Calculated properties

PET-OMat-S (machine-learned potential) gives CdTiN2 (space group I41/amd) (remark: without LO-TO splitting) a top optical phonon of 547 cm-1. r2SCAN gives AmCl2 (space group P21/c) (remark: doubtful) a lowest optical phonon at the zone centre (negative if imaginary) of 45.43 cm⁻¹. r2SCAN predicts that Mg4Zn4S7Se (space group P3m1) (-3% biaxial strain in the (10-10) plane) has a volume of 20.8 Å³/atom. LDA predicts that Ag₂As₂SeS (space group Pc) (remark: doubtful: it includes the strain energy of another functional's geometry) has an energy of formation of 0.00 eV/atom. PBEsol predicts that NaGaP (space group C2/m) (remark: without LO-TO splitting) has a top optical phonon of 320 cm-1. PBEsol gives K3NiO2 (space group P42/mnm) (-3% biaxial strain in the (110) plane) (remark: doubtful: the average over energy may be far from the value at the Fermi level itself, and can even change the other way) a density of states within about 0.4 eV of the Fermi level of 0.470 states/eV per atom. r2SCAN+D4 gives Ag2Zn2AlGaSe6 (space group P1) a volume of 23.8 Å³/atom. HSE06+D3 predicts that aurous iodide (space group Cmcm) has a density of 7.368 g/cm³, a mean distance to the nearest neighbour of 2.591 Å, a lattice constant a of 7.190 Å, a lattice constant b of 6.859 Å, a lattice constant c of 5.920 Å and a mean distance from the Au site to its first shell of neighbours of 2.591 Å. In the lab, AuI (tetragonal, P42/ncm) shows a density of 8.25 g/cm³. r2SCAN gives Ge₂Sb₂Se₅ (space group Cm) (+1% [100] uniaxial strain) (remark: doubtful: the cells may differ in a second way, such as a distortion that only some of them made, so their differences needn't come from the stated change) an energy relative to the unstrained cell of 0.474 meV/atom and a uniaxial stress, positive in tension of -0.649 GPa. LDA gives MnPt2Co (space group I4/mmm) (remark: not the ground state) a net moment of 1.23 μB/atom. HISS gives cubic Laves phase uranium dialuminide (+3% uniaxial deformation along [001], cell otherwise fixed) a net moment of 1.06 μB/atom. HSE06 gives Zn₂SeS (space group P4̄m2) a mean electron mass of 0.16 m_e. HSE06 predicts that RbAsS₃ (space group Immm) has a volume of 31.2 Å³/atom. PET-OMAD-S (machine-learned potential) gives La₂AgPb intermetallic (space group Fm3̄m) a volume of 29.0 Å³/atom. r2SCANh gives SiSb4Se7 (space group P-3m1) (remark: doubtful) a computed smallest direct gap of 0.440 eV. r2SCAN gives Pt₇Pd intermetallic (space group Fm3̄m) (pressure: 3 GPa) a volume of 15.1 Å³/atom. HSE06+D3 gives C8H26Al2N4 (space group P-1) (at 3 GPa) a lattice constant a of 5.714 Å, a lattice constant b of 6.457 Å, a lattice constant c of 8.213 Å, a density of 1.374 g/cm³, a mean distance to the nearest neighbour of 1.176 Å and a shortest distance from H to its first shell of neighbours of 1.087 Å. PBEsol predicts that BaRa2Sc3Si3H3 (space group R3) (remark: doubtful: it relaxed to a cell whose proportions differ from the given one's by over 8%) has a hole mass (harmonic mean over directions) of 0.658 m_e. r2SCAN predicts that CsCl-type CoSi (space group Pm-3m) (-1% uniaxial strain along [111]) has a density of states within about 0.2 eV of the Fermi level of 0.466 states/eV per atom, a mean Fermi velocity of 2.718 10⁵ m/s, a spin polarisation near the Fermi level of -62.03 %, a largest spin moment on one atom of 0.970 μB, an energy relative to the unstrained cell of -0.505 meV/atom and a uniaxial stress, positive in tension of -2.845 GPa. rVV10 predicts that C₄Cl₆Ge₂O₄Ru (space group P2₁/c) (remark: doubtful) has a mean electron mass of 4.16 m_e. HSE06+D3(BJ) gives C₂H₂N₄O₁₂ (space group P2₁/c) (+2.4% biaxial strain in (010), no Poisson relaxation) a computed smallest direct gap of 6.004 eV. PBEsol gives dhcp cobalt metal (space group P6₃/mmc) a net moment of 1.59 μB/atom. Measurements on Co (phase not stated) find a saturation moment per atom of 1.72 μB (at absolute zero). rev-vdW-DF2 gives InGa₇Se₇S (space group P3m1) (+1% biaxial strain parallel to (0001)) a volume of 25.5 Å³/atom. r2SCAN+D3(BJ) predicts that C₈H₈ClNO₆ (space group P1̄) (pressure: 4 GPa) (remark: doubtful) has a hole mass (harmonic mean over directions) of 3.013 m_e.